DFT results

formula  symmetry  case  theory  remark  result
Fr3Lu(PO4)2  P-3m1  F substitutional on O, 2d site at (1/3, 2/3, 0.87)  HSE06  -  ε(1-/1+) − E_v 4.21 eV; E_c − ε(1-/1+) 1.87 eV
zincblende ZnSe  -  migration of the Na_Zn–Vac_Zn pair, q=-3  r2SCAN  The guest and the vacancy have formal charges of one sign, so they may repel, and be kept together only by the definition; In r2SCAN a form with the empty site further from the guest, or the host further rearranged, lies up to 0.2 eV below the lowest compact form; The r2SCAN search in 128 sites also met a path whose top is at only about 1.0 eV  3D migration energy barrier E_m 1.20 eV